DFT results

## RuTi3Al4 [#123]
TM results
DOS near E_F (about ±0.2 eV): 0.880 states/eV per atom

## HfCuIr2Co2Al2 [#115]
PBEsol results
DOS near E_F (about ±0.2 eV): 0.380 states/eV per atom